Computed values

crystal & space group & system & theory & result \\
\hline
PtPdGeSi & P2$_1$/m, monoclinic & - & MACE-MPA-0 (machine-learned potential) & lowest optical phonon at the zone centre (negative if imaginary) 59.22 cm⁻¹ \\
GeBi2Te4 & - & sheet, -1.6% biaxial strain in its plane & PBEsol & mean distance to the nearest neighbour 2.986 Å; height between the outermost atoms 11.28 Å; shortest distance from Bi to its first shell of neighbours 3.014 Å; longest distance from Bi to its first shell of neighbours 3.212 Å \\
cubic cesium lead bromide & Pm$\bar{3}$m, cubic & -1.5% equibiaxial strain in (111) & PBEsol & energy relative to the unstrained cell 1.150 meV/atom; mean in-plane stress, positive in tension -0.292 GPa \\
ordered Hf$_{0.5}$Ti$_{0.5}$O$_2$ & C2, monoclinic & +2% equibiaxial strain in (001) & PBEsol & volume 12.8 Å³ per atom \\
BiSbSe3 & - & sheet, +2.4% biaxial strain in its plane & PBEsol & ionization energy 5.90 eV \\
NaMgSb & P4/nmm & on the lattice of NaMgBi & r2SCAN & shear modulus (Hill average) 15.50 GPa; Young's modulus (Hill average) 38.10 GPa; elastic constant C11 59.65 GPa; elastic constant C12 1.53 GPa; elastic constant C13 11.20 GPa \\
ordered Ge$_{1.5}$Si$_{1.5}$N$_4$ & C2, monoclinic & (100) plane strained biaxially by +4.5%, remaining dimensions unchanged & PBEsol & mean distance to the nearest neighbour 1.811 Å; shortest distance from Ge to its first shell of neighbours 1.886 Å; longest distance from Ge to its first shell of neighbours 1.922 Å \\
CdHF & F$\bar{4}$3m, cubic & - & PW91 & mean electronic relative permittivity 4.850; long-wavelength refractive index (mean over directions) 2.202; birefringence (extraordinary less ordinary index) 0.000 \\